## NbZrHfTiO8 (Pmmm, no. 47)
rSCAN results
remark: doubtful
density of states N(E) averaged over approximately E_F ± 0.4 eV: 0.244 states/eV per atom
spin polarization near E_F: 39.62 %

## Zr2CN (Pmmm, no. 47), neutral interstitial nitrogen (N_i), biaxial ε_∥ = +3% in (100) ({110} in cubic indices), 32 atoms/cell
PBE results
density of states N(E) averaged over approximately E_F ± 0.4 eV: 0.269 states/eV per atom

## ZrHf2Se3Te3, atomically thin sheet
PBEsol results
density of states N(E) averaged over approximately E_F ± 0.4 eV: 0.216 states/eV per atom

## Ni4PtRuSi6 (I-42m, no. 121)
PBEsol results
density of states N(E) averaged over approximately E_F ± 0.4 eV: 0.488 states/eV per atom

## NbTa4C5 (R-3m, no. 166)
r²SCAN+rVV10 results
density of states N(E) averaged over approximately E_F ± 0.4 eV: 0.320 states/eV per atom

## B2 rhodium aluminide, iridium replacing rhodium (Ir_Rh), 1 out of 16
WC results
density of states N(E) averaged over approximately E_F ± 0.4 eV: 0.302 states/eV per atom

## Al3Ru2 (I4/mmm, no. 139), germanium replacing aluminum (Ge_Al) (next to 9 Al and 5 Ru), 1 out of 15
optB88-vdW results
density of states N(E) averaged over approximately E_F ± 0.4 eV: 0.286 states/eV per atom

## IrCu6Al (P4/mmm), Ni substituting for Ir, 1 in 4
PBE results
density of states N(E) averaged over approximately E_F ± 0.4 eV: 0.374 states/eV per atom